intermetallic BaZn13 (space group #226), (110) facet, outermost layer half a plane of BaZn, subsurface Zn; r2SCAN; γ_surf 1.08 J m⁻²
6H-SrIrO3 (space group C2/c), (010) surface, ending in half a plane of SrIrO over 2 O; r2SCAN; γ_surf 1.05 J m⁻²
silver zinc gallium sulfide AgZn2GaS4 (space group #121), (001) facet, outermost layer half a plane of Zn, subsurface 2 S; r2SCAN; γ_surf 0.63 J m⁻²
SmCs3P2S8 (space group #14), (100) facet, outermost layer Cs, subsurface S; r2SCAN+rVV10; γ_surf 0.22 J m⁻²
cesium thallium bromide Cs2TlBr5 (space group #62), (001) facet, outermost layer CsBr3, subsurface Tl; r2SCAN+rVV10; γ_surf 0.17 J m⁻²
MgCu2SiS4 (space group #121), (001) facet, outermost layer half a plane of Cu, subsurface 2 S; r2SCAN; γ_surf 0.44 J m⁻²
ZnBeGe2As4 (space group #121), (102) facet, outermost layer As, subsurface BeZnGe2As2; r2SCAN; γ_surf 0.79 J m⁻²
Ag3CoC6N6 (space group #162), (10-10) facet, outermost layer half a plane of Ag, subsurface 2 N; r2SCAN; γ_surf 0.24 J m⁻²
OsBr4 (space group Pbca), (011) surface, ending in Br (out of OsBr3) over Br (out of OsBr3), OsBr2 (out of OsBr3), Br, OsBr2 (out of OsBr3) and Br; r2SCAN+rVV10; γ_surf 0.17 J m⁻²
intermetallic MoRu3 (space group #194), (0001) facet, outermost layer MoRu3, subsurface MoRu3; r2SCAN; γ_surf 2.54 J m⁻²
barium magnesium silicide BaMgSi (space group #62), (001) facet, outermost layer Ba, subsurface Si; r2SCAN; γ_surf 0.65 J m⁻²
intermetallic PdPt2 (space group #139), (001) facet, outermost layer half a plane of Pd, subsurface Pt; r2SCAN; γ_surf 2.07 J m⁻²
iron titanium sulfide FeTi4S8 (space group #12), (11-1) facet, outermost layer 2 S, subsurface 2 Ti; r2SCAN; γ_surf 0.41 J m⁻²
terbium copper antimonide Tb3Cu3Sb4 (space group #220), (100) facet, outermost layer half a plane of Tb2Cu2, subsurface 2 Sb; r2SCAN; γ_surf 1.23 J m⁻²
C7H7KO6S (space group #2), (001) facet, outermost layer 2 O, subsurface K; r2SCAN+rVV10; γ_surf 0.18 J m⁻²
intermetallic BaRhIn2 (space group #63), (100) facet, outermost layer BaRhIn2, subsurface BaRhIn2; r2SCAN; γ_surf 0.92 J m⁻²
CuC5N2H5I (space group #2), (011) facet, outermost layer H, subsurface H and H; r2SCAN+rVV10; γ_surf 0.12 J m⁻²
AlCs3Ge2O7 (space group #15), (061) facet, outermost layer half a plane of O, subsurface AlO (out of CsAlGe2O2), Cs, CsGe2O (out of CsAlGe2O2), half a plane of O and CsO; r2SCAN; γ_surf 0.40 J m⁻²
SbN2F5 (space group #71), (001) facet, outermost layer 2 F, subsurface SbN2F; r2SCAN+rVV10; γ_surf 0.07 J m⁻²
Mn3Ba5O12F (space group #176), (10-11) facet, outermost layer half a plane of O, subsurface Ba, half a plane of O and O; r2SCAN+U; γ_surf 0.57 J m⁻²
kappa-AlCo3C (space group #221), (111) facet, outermost layer half a plane of C, subsurface Co3Al; r2SCAN; γ_surf 2.39 J m⁻²
ilmenite-type SnMgO3, (10-14) facet, outermost layer half a plane of O, subsurface 2 O and MgSn; r2SCAN; γ_surf 1.31 J m⁻²
SrAl2SiO3N2 (space group P212121), (010) surface, ending in Sr over N (out of AlN), Al (out of AlN) and O; r2SCAN; γ_surf 2.23 J m⁻²
intermetallic SrIn3 (space group #194), (0001) facet, outermost layer SrIn3, subsurface SrIn3; r2SCAN; γ_surf 0.59 J m⁻²